First-principles data

compound, symmetry, system, theory, remark, result
a shorted capacitor of wurtzite AlN (0001) between W-ended WN(0001) electrodes, -, "8 cation planes thick, NiAs-type WN strained to fit the film, abrupt single-domain model", r2SCAN+rVV10, not checked against measurements, ratio of the out-of-plane polarization in the middle of the film to that of the bulk 101 %
"rearranged form of fluorinated β-Ga2O3(010), with terminal F and bridging F, after adsorbing 2.9 HF per nm²", -, "reaction HF(g) → HF(surface, split or whole), 1.37 nm² cell", r2SCAN+rVV10, "not checked against measurements; a rebuilt layer, which a real surface needn't reach", "coverage-averaged reaction energy, 0 → this coverage -1.15 eV; mean ΔE_rxn from 1.5 nm⁻² up to this coverage -1.23 eV"
Ru interstitial in a-Ta75Si25, -, "relaxed from the largest voids, site-averaged", DFT (r2SCAN), this method missed its lab check; a learned potential made the glass; some hops don't start from their lowest state; single hops understate the barrier to diffusion, "Em of the easiest single hop 1.07 eV; dissolution energy at the saddle point of the lowest-barrier hop, relative to bulk Ru 1.37 eV"
amorphous InGaZnO4 generated with a cooling rate of 270 K/ps, -, "O atom (bonded to 2 In and 1 Ga; 3.45 Å from the defect) at interstitial H (charge -1; as a hydroxyl; nearest metals Ga at 2.4 Å, In at 2.5 Å, Zn at 2.5 Å, In at 2.8 Å and In at 2.8 Å)", LAK on r2SCAN geometries, "such values missed their lab check; a learned potential made the glass; metals trap two of the electrons, and in HSE06 such forms are almost never as stable as charge +1; includes a lasting rearrangement of the glass; the sign means little, as η is near 1", ¹⁷O quadrupole coupling C_Q (eQV_zz/h) 2.91 MHz
a-TiO2 (4.1 OH/nm²), -, "reaction O-H* + Ru(EtCp)2 → O-Ru(EtCp)* + EtCpH (Ru(EtCp)2 = bis(ethylcyclopentadienyl)ruthenium) at a full inhibitor layer of butylphosphonic acid (bound by BuPO3H2 + OH* → PC4H10O3* + H2O; 3.4 per nm²), in-plane cell area 1.46 nm², pressure of the gas 10 Pa", transition-state theory on HSE06-D3(BJ)//r2SCAN+rVV10, "not checked against measurements; from a constrained structure, not a true saddle; its electronic state is in doubt; one patch of a glass that a learned potential made; the final products' energy is unknown; with estimated vibrations", "log10 of the net rate per site in s⁻¹ at 150 °C, ignoring competing reactions -96.4; log10 of the net rate per site in s⁻¹ at 250 °C, ignoring competing reactions -78.3; log10 of the net rate per site in s⁻¹ at 350 °C, ignoring competing reactions -66.0"
adsorbate-free Cu (111) facet, -, "S atom (bonded to 2 C, and to Cu of the surface) of intact adsorbed thiophene, surface coverage 1.14 nm⁻²", r2SCAN on r2SCAN+rVV10 geometries, -, "Bader atomic charge q(S) in the electronic ground state 0.22 e; Bader charge of S with the core hole (hole charge included) -0.07 e; ΔN_Bader of the adsorbate (core-hole state minus ground state, overestimates charge transfer) 0.68"
cubic ordered In0.75Al0.25As, P-43m, "zirconium replacing indium (Zr(In)), alloy with an ordered atomic arrangement", hybrid DFT (HSE06), -, "closest zirconium–arsenic distance, charge state +1 2.60 angstrom; magnitude of the Zr displacement from its lattice site for defect charge +1 0.02 angstrom"
"NH2* on CO-precovered Mo(110), 12.5 CO nm⁻²", -, surface cell area 1.12 nm², rev-vdW-DF2, -, closest N(ads)–Mo(surf) contact 2.09 angstrom; nitrogen–hydrogen bond length in the adsorbate 1.03 angstrom